DFT results

With DFT (r2SCAN), we obtain for monoclinic CuPtSr₃ (P2₁/m) a volume of 32.8 Å^3/atom.

With DFT (r2SCAN), we obtain for CoTe2 (Pa-3) an unscreened plasma frequency of 2.34 eV, a root mean square (RMS) electron velocity on the Fermi surface of 4.08 ×10⁵ m/s, an interconnect figure of merit ρλ of 40.3 ×10⁻¹⁶ Ω m² and a spin polarization of the current of 81 %.

With DFT (r2SCAN), we obtain for orthorhombic Cu₆HfZr (Pmm2) a volume of 14.0 Å^3/atom.

With DFT (r2SCAN), we obtain for Er3NiAl3Ge2 (P-62m) an electric field gradient V_zz at Ni of 1.55 ×10²¹ V/m², an electric field gradient asymmetry η at the nickel nucleus of 0.00, a magnitude of the Ni quadrupole coupling constant of 6.06 MHz, a highest pure quadrupole resonance frequency of nickel of 3.03 MHz, an electric field gradient V_zz at Al of -1.69 ×10²¹ V/m² and an electric field gradient asymmetry η at the aluminum nucleus of 0.23.

Calculations on Cr5Os (P4/mmm) with DFT (r2SCAN) yield a mean Bader atomic volume of chromium of 11.7 Å3 and a mean Bader atomic volume of osmium of 18.6 Å3.

With DFT (r2SCAN), we obtain for PbLu2F8 (C2/m) a volume of 12.9 Å^3/atom.

Calculations on Rb3Dy2ErO6 (C2/m) with DFT (r2SCAN) yield a 2p-projected electron count per O site in the occupied bands of 5.1 and an occupied O 2p band center relative to the valence band maximum of -1.07 eV.

With DFT (r2SCAN), we obtain for tetragonal CoMnTiV (P4mm) a Ti 3d partial density of states at the Fermi level per eV per Ti atom of 0.59, a V 3d partial density of states at the Fermi level per eV per V atom of 1.25, a Mn 3d partial density of states at the Fermi level per eV per Mn atom of 0.38 and a Co 3d partial density of states at the Fermi level per eV per Co atom of 0.43.

Calculations on orthorhombic Ga₂MgPd (Cmcm) with DFT (r2SCAN) yield a hyperbolic spectral bandwidth Δ(ħω) of 0.00 eV and a mean imaginary dielectric constant ε₂ due to interband transitions at wavelengths of 800 to 2500 nm of 38.

With r²SCAN+rVV10, we obtain for monoclinic CsPdTe (C2/m) a mean Bader atomic volume of cesium of 39.4 Å3, a mean Bader atomic volume of palladium of 24.2 Å3 and a mean Bader atomic volume of tellurium of 42.0 Å3.

With DFT (r2SCAN), we obtain for HfTi3N4 (Pm-3m) a D(E_F) of 0.41 per eV per atom.

Calculations on rhombohedral BaGa₄Ir₂Rh (R-3m) with DFT (r2SCAN) yield a volume of 18.7 Å^3/atom.